Computed values

HSE06 predicts that BaCuZnGa (space group R3m) has a lowest q = 0 optical phonon frequency ν_opt (minus sign if imaginary) of 57.81 cm-1.
PBEsol predicts that TiMo₂Al (space group F4̄3m) has a lowest q = 0 optical phonon frequency ν_opt (minus sign if imaginary) of 155.2 cm-1, a λ of 0.765 and an electron mean free path at room temperature of 1.752 nm.
PBEsol gives Li₂CdSiSe₄ (space group I4̄) a lowest q = 0 optical phonon frequency ν_opt (minus sign if imaginary) of 52.28 cm-1, a mean clamped-ion dielectric constant of 5.596, a directionally averaged long-wavelength refractive index of 2.365 and a birefringence Δn (n_e − n_o) of 0.083.
PBEsol gives WMoRu5Cu (space group Amm2) a lowest q = 0 optical phonon frequency ν_opt (minus sign if imaginary) of 108.4 cm-1, a λ of 0.391 and an electron mean free path at room temperature of 5.354 nm.
PBEsol gives CuY₂S₃ (space group P3̄m1) a lowest q = 0 optical phonon frequency ν_opt (minus sign if imaginary) of -74.03 cm-1.
r2SCAN gives MgHg2Te3 (space group Imm2) (at 4 GPa) a lowest q = 0 optical phonon frequency ν_opt (minus sign if imaginary) of 13.39 cm-1.
MACE-MPA-0 (machine-learned potential) gives AuInSb (space group R3̄m) a lowest q = 0 optical phonon frequency ν_opt (minus sign if imaginary) of 33.54 cm-1.
HSE06 gives LaNiRuGe2 (space group I-4m2) a lowest q = 0 optical phonon frequency ν_opt (minus sign if imaginary) of 125.0 cm-1.
MACE-MPA-0 (machine-learned potential) gives Cu2GeS2Se (space group Imm2) a lowest q = 0 optical phonon frequency ν_opt (minus sign if imaginary) of 65.94 cm-1.
PET-OMat-S+D3(BJ) (machine-learned potential) gives In₂Al₂N₃P (space group Cm) (+0.5% uniaxial deformation along [001]) a lowest q = 0 optical phonon frequency ν_opt (minus sign if imaginary) of 83.91 cm-1.
r2SCAN+D3(BJ)-ATM gives Ba2Ta2O7 (space group Imma) a lowest q = 0 optical phonon frequency ν_opt (minus sign if imaginary) of -28.24 cm-1, a mean clamped-ion dielectric constant of 4.544 and a directionally averaged long-wavelength refractive index of 2.132.
r2SCAN predicts that NaIn₂GaI₄ (space group P2/m) (uniaxial [001] strain of +1.5%, laterally clamped) has a lowest q = 0 optical phonon frequency ν_opt (minus sign if imaginary) of 19.11 cm-1, a mean clamped-ion dielectric constant of 5.848 and a directionally averaged long-wavelength refractive index of 2.418.
PBEsol gives Nb₅In (space group P6̄2m) a lowest q = 0 optical phonon frequency ν_opt (minus sign if imaginary) of -70.83 cm-1.
SevenNet-l3i5 (machine-learned potential) predicts that VAuAl (space group P6₃/mmc) (remark: not the ground state) has a lowest q = 0 optical phonon frequency ν_opt (minus sign if imaginary) of 76.37 cm-1.
PBEsol gives Pt₈NiPd (space group P4/m) a lowest q = 0 optical phonon frequency ν_opt (minus sign if imaginary) of 86.12 cm-1.
HSE06 gives Y₅AlN₆ (space group Cmmm) a lowest q = 0 optical phonon frequency ν_opt (minus sign if imaginary) of -315.7 cm-1.
MACE-MPA-0 (machine-learned potential) predicts that La₂GaSi (space group Pmc2₁) has a lowest q = 0 optical phonon frequency ν_opt (minus sign if imaginary) of 64.31 cm-1.
PBEsol predicts that Al₂GeTe (space group I4̄2d) (+2.25% shear deformation between [100] and [001]) has a lowest q = 0 optical phonon frequency ν_opt (minus sign if imaginary) of 65.79 cm-1.
PBEsol predicts that InGa₃N₂As₂ (space group R3m) has a lowest q = 0 optical phonon frequency ν_opt (minus sign if imaginary) of 28.71 cm-1.
PET-OMat-S (machine-learned potential) gives ZrNi₂Si₂ (space group I4/mmm) (under biaxial strain of -1.5% in the (110) plane) a lowest q = 0 optical phonon frequency ν_opt (minus sign if imaginary) of 155.3 cm-1.
r2SCAN gives V3C2N (space group Immm) a lowest q = 0 optical phonon frequency ν_opt (minus sign if imaginary) of -66.11 cm-1.
PET-OMAD-S (machine-learned potential) predicts that MoZn3 (space group Pmm2) has a lowest q = 0 optical phonon frequency ν_opt (minus sign if imaginary) of 90.39 cm-1.
r2SCAN gives In2Al3PAs4 (space group I-4m2) (at 8 GPa) a lowest q = 0 optical phonon frequency ν_opt (minus sign if imaginary) of 44.15 cm-1, a mean clamped-ion dielectric constant of 8.787 and a directionally averaged long-wavelength refractive index of 2.964.
HISS predicts that Ta5Fe (space group Cmmm) has a lowest q = 0 optical phonon frequency ν_opt (minus sign if imaginary) of 106.1 cm-1.
PBEsol gives Ta₂WRu (space group Fm3̄m) a lowest q = 0 optical phonon frequency ν_opt (minus sign if imaginary) of 165.0 cm-1.
HSE06 gives Zn4S3Se (space group P-4m2) (at 8 GPa) a lowest q = 0 optical phonon frequency ν_opt (minus sign if imaginary) of 61.14 cm-1.
rVV10 gives RhAl₃ (space group Pm3̄n) a lowest q = 0 optical phonon frequency ν_opt (minus sign if imaginary) of 123.8 cm-1.
PET-MAD-S 1.6 (machine-learned potential) predicts that KNa₂As (space group R3m) has a lowest q = 0 optical phonon frequency ν_opt (minus sign if imaginary) of 68.71 cm-1.
PBEsol predicts that LaZn₂GaAl (space group Imm2) has a lowest q = 0 optical phonon frequency ν_opt (minus sign if imaginary) of 84.14 cm-1, a λ of 0.319 and an electron mean free path at room temperature of 10.90 nm.
rVV10 gives SrPdTe (space group F4̄3m) (using the CaPdTe cell parameters) a lowest q = 0 optical phonon frequency ν_opt (minus sign if imaginary) of 106.2 cm-1.
r2SCAN+D3(BJ) gives orthorhombic silicon(IV) sulfide (space group Ibam) a lowest q = 0 optical phonon frequency ν_opt (minus sign if imaginary) of 81.11 cm-1.
MACE-MPA-0 (machine-learned potential) gives Fe₃PbSi₂ (space group P6̄m2) a lowest q = 0 optical phonon frequency ν_opt (minus sign if imaginary) of 105.2 cm-1.